CoSn2 in #140 was studied in r2SCAN, where its bulk elastic modulus equals 105 GPa. Within Boltzmann equation in r2SCAN, with Si's mass set to 72.6, BeCdSi2As4 in #82 (temperature: 300, mass of: Si, mass: 72.6) is found to have a wave-like tunneling fraction of the lattice thermal conductivity at 300 K from the Boltzmann transport equation in r2SCAN with the mass of one element altered of 0.29 %, a four-phonon contribution to the total scattering rate of heat-carrying phonons at 300 K with one element's mass modified (BTE, r2SCAN) of 9.3 %, a κ-weighted median phonon MFP at 300 K with mass substitution on one element (Boltzmann transport, r2SCAN meta-GGA) of 305.2 nm, a BTE-calculated LTC along the a axis at 300 K using r2SCAN with one element assigned a different mass of 18.04 W/m-K, a phonon thermal conductivity along the b axis at T = 300 K from r²SCAN Boltzmann transport calculations with the mass of one atomic species modified of 18.04 W/m-K and a κph ∥ c (300 K, phonon BTE, DFT-r2SCAN, modified mass for one element) of 14.78 W/m-K.